r2SCAN+U run on FeBiSrBaO6 [F-43m, cubic] finished: theoretical density = 7.08 g/cm^3
r2SCAN+rVV10 run on NH4OCN [P4/nmm] finished: theoretical density = 1.45 g/cm^3 [expt.: density 1.342 g/cm³ (tetragonal)]
r2SCAN meta-GGA run on SrLaScO4 [I4mm] finished: theoretical density = 5.45 g/cm^3
r2SCAN+rVV10 run on CuLaSrTeS2 [Cmcm, orthorhombic] (remark: elastically unstable) finished: theoretical density = 4.83 g/cm^3
r2SCAN+rVV10 run on C4H3BrN2O [P21/c, monoclinic] finished: theoretical density = 2.36 g/cm^3
r2SCAN meta-GGA run on In5ZrMg2 [I4/mmm, tetragonal] (remark: elastically unstable) finished: theoretical density = 6.42 g/cm^3
r2SCAN meta-GGA run on Co3Ge [P63/mmc] finished: theoretical density = 9.18 g/cm^3
r2SCAN+rVV10 run on AlK3Te3 [P21/c, monoclinic] finished: theoretical density = 3.39 g/cm^3